We ran ωB97X-D3(BJ) on gaseous CoHCl(CO)3 and found that its dipole moment is 3.83 D.
We ran PBE0-D3(BJ) on gaseous HfF3 and found that its dipole moment is 0.00 D, its energy of the highest occupied molecular orbital is -6.08 eV, its calculated HOMO-LUMO separation is 3.48 eV, its ZPE is 14.0 kJ/mol, its S°_298 is 318 J/(mol K) and its strongest infrared absorption peak, harmonic wavenumber is 656 cm^-1.
When gaseous RhCp(cod) (name: (1,5-cyclooctadiene)(cyclopentadienyl)rhodium) is calculated with ωB97M-V without VV10//ωB97X-D3(BJ), the dipole moment is 0.11 D.
We ran scalar-relativistic r2SCAN on an isolated neutral F–S atom pair (lowest electronic state located, positive if the negative end points away from S) and found that its dipole moment with the atoms 1.4 Å apart is -0.47 D.
We ran scalar-relativistic r2SCAN on an isolated neutral Li–Co atom pair (lowest electronic state located, positive if the negative end points away from Co) and found that its dipole moment with the atoms 0.07 Å apart is 1.40 D, its dipole moment with the atoms 0.1 Å apart is 1.62 D, its dipole moment with the atoms 0.125 Å apart is 1.71 D, its dipole moment with the atoms 0.15 Å apart is 1.75 D, its dipole moment with the atoms 0.2 Å apart is 1.80 D and its dipole moment with the atoms 0.25 Å apart is 1.89 D.
We ran ωB97M-V without VV10//ωB97X-D3(BJ) on gaseous GeHMe3 (name: trimethylgermane) and found that its dipole moment is 0.49 D.
We ran scalar-relativistic r2SCAN on an isolated neutral O–Ar atom pair (lowest electronic state located, positive if the negative end points away from Ar) and found that its dipole moment with the atoms 0.1 Å apart is 3.01 D, its dipole moment with the atoms 0.125 Å apart is 2.55 D, its dipole moment with the atoms 0.15 Å apart is 2.12 D, its dipole moment with the atoms 0.2 Å apart is 1.56 D, its dipole moment with the atoms 0.25 Å apart is 1.27 D and its dipole moment with the atoms 0.3 Å apart is 1.05 D.
We ran ωB97X-D3(BJ) on gaseous Hf(NHSiH2NHSiH2(cyclo[CHCHCHCHCH]))(CH3)2Cp and found that its dipole moment is 2.78 D.